Calculated properties

crystal; functional; work of separation [J/m²]; shortest distance across [Å]; interface dipole [eV]
R-3m NaTmS2(10-11) on Pnnm FeSe2(010); r2SCAN+rVV10; 0.603; 2.26; -1.29